Computed values

## TiO2 (P3221)
PBE0 results
computed band gap: 5.72 eV
observed: TiO2 (phase not stated): band gap = 3.03 eV (300 K)

## cubic Ba4As3 (#220), neutral oxygen interstitial, 28-atom supercell
DFT-PBEsol results
largest shift of a host atom: 0.491 Å

## monoclinic cobalt aluminide (#12), neutral aluminum vacancy, supercell size: 36 atoms, chemical potential limit: Al-rich
MACE-MPA-0 (machine-learned potential) results
formation energy: 2.80 eV

## trigonal CoCu (#164)
MEAM (force field) results
bulk modulus: 177 GPa